Compound & Symmetry & System & Functional & Remark & Summed spin population Σρ(Hf) [electrons] & Summed spin population Σρ(O) [electrons] & Summed spin population Σρ(Ta) [electrons] \\
\hline
HfO2 & Pca21 & Ta on Hf's site, charge -2, spin 1/2, about C1 symmetry & HSE06 & this charge is never the stable one; the electron may be partly the host's own & 0.11 & 0.25 & 0.64 \\